Within transition-state theory on HSE06-D3(BJ)//r2SCAN+rVV10, tricarbonyl(trimethylenemethane)ruthenium adsorbed on a full inhibitor layer of aniline (bound by aniline → aniline*; 3.3 per nm²) on amorphous HfO2 with 6.7 F per nm² (1.19 nm² cell) (remark: not checked against measurements; one patch of a glass that a learned potential made; the slab has a lower form; with estimated vibrations) is found to have an activation energy for molecular desorption from the Arrhenius equation at 250 °C of 0.51 eV, a decadic logarithm of the molecular desorption rate constant in s⁻¹ at 150 °C of 11.5 and a decadic logarithm of the molecular desorption rate constant in s⁻¹ at 250 °C of 12.7.